With r²SCAN, we obtain for an O atom (bonded to 1 In and 3 Zn; 3.59 Å from the defect) at an O vacancy holding two H (charge +2; as one H on metal and a hydroxyl; the missing O was bonded to 4 Zn; nearest metals Zn at 1.9 Å, Zn at 2.0 Å, Zn at 2.2 Å, Zn at 2.4 Å and Zn at 2.7 Å) in amorphous oxide of In and Zn in the atomic ratio 1:5 (remark: such values missed their lab check; a learned potential made the glass) a quadrupole coupling C_Q of ¹⁷O of 5.04 MHz and a field-gradient asymmetry η of 0.37. With DD-r2SCAN, we obtain for C on O's site next to Ca on Hf's site in monoclinic HfO2 (P21/c) (in its lowest form at each charge) (remark: the supercell may bias an open shell's anisotropy; not checked against measurements) a lowest principal value of the elastic dipole (positive if it expands the crystal) (charge -1, Fermi level at the valence band top) of 7.3 eV, a middle principal value of the elastic dipole (positive if it expands the crystal) (charge -1, Fermi level at the valence band top) of 15.6 eV and a highest principal value of the elastic dipole (positive if it expands the crystal) (charge -1, Fermi level at the valence band top) of 24.5 eV. With TASK, we obtain for a nitrogen dangling bond with three Ga neighbours plus an added F atom, near the interface of an Al₂SiO₅ on GaN(0001) stack (1.2 Å from the Al₂SiO₅/N-face GaN(0001̄) interface (interface 2), on the GaN side) (remark: one site in one model; a lower structure may be missing; the passivant doesn't stay bonded at the defect; the defect moves or rebonds away from this site; its depth differs with its charge; the same calculation in HSE06 missed its lab check) a transition level above valence band of GaN (-1/-2) of 1.26 eV. With r2SCAN with HSE06 band edges, we obtain for a substitutional Sc impurity at the Ti site in cubic SrTiO₃ (growth conditions chosen to minimise the dopant's formation energy, chemical potentials of -8.02 eV (Sc) and -8.87 eV (Ti) referenced to the elements) (remark: not checked against measurements) a formation energy with Fermi level at valence band top (charge +1) of 0.93 eV, a formation energy with Fermi level at valence band top (charge -1) of 1.57 eV and a formation energy with Fermi level in mid gap of -0.09 eV. Calculations on the band of the bend of GeH bonded to Ge and two Si (2 modes per cell) at the reacting site after the step SiHCl3(g) → SiCl3* + H* (at the two atoms of one dimer (bare Ge and bare Ge)) on silicon (001) (clean, 2x1 reconstruction) (simulation cell of 2.4 nm²) with GGA-PBEsol (remark: not checked against measurements; the product may have lower forms; rough, from few k-points) yield an infrared intensity (per cell, summed over both in-plane directions) of 540 km/mol. Calculations on the band of the rock of CH3 bonded to Al (mixed with the motion of the slab's own bonds; 3 modes per cell) at the reacting site after the step O-SiMe3* + AlMe3 → O-AlMe2* + SiMe4 (earlier: SiMe3(NMe2) binds at O-H and loses NMe2 as HNMe2) on (101) surface of α-cristobalite SiO₂ with 4.9 Q³ silanols/nm² (simulation cell of 1.6 nm²) with r2SCAN+rVV10 (remark: such values missed their lab check in r2SCAN+rVV10; the product may have lower forms; less sure, as it couples to atoms that were held) yield a harmonic wavenumber of the band's lowest mode of 587 cm-1, a harmonic wavenumber of the band's highest mode of 631 cm-1, a harmonic wavenumber (as seen by a field normal to the surface) of 610 cm-1 and a harmonic wavenumber (as seen by a field parallel to the surface) of 619 cm-1. With PBEsol on HSE06 geometries, we obtain for a substitutional Be impurity at the Ga site complexed with a substitutional Hf impurity at the Ga site in beta-Ga₂O₃ (C2/m, monoclinic) (charge +1, spin 1/2, on the Ga site with 4 O at a mean 1.84 Å and the Ga site with 6 O at a mean 2.00 Å, about C1 symmetry, nucleus: Ga with 4 O at 1.83 to 1.88 Å, 3.35 Å from the atom with the most spin) (remark: the isotropic part lacks core polarization) an isotropic ⁶⁹Ga hyperfine coupling a of -11.5 MHz and an axial ⁶⁹Ga hyperfine coupling b (A∥ = a + 2b) of 0.28 MHz. Calculations on a Zn atom (neighbours O at 2.00, 2.03, 2.07, 2.08 and 2.08 Å; nearest metal Zn at 2.95 Å; 2.66 Å from the defect) at interstitial H (charge +1; as a hydroxyl; nearest metals Zn at 2.4 Å, Zn at 2.5 Å, Zn at 2.7 Å, Zn at 2.8 Å and Ga at 3.1 Å) in amorphous In-Ga-Zn oxide (In:Ga:Zn = 3:1:2) with HSE06 on r2SCAN geometries (remark: such values missed their lab check; a learned potential made the glass) yield a quadrupole coupling C_Q of ⁶⁷Zn of -17.1 MHz and a field-gradient asymmetry η of 0.67.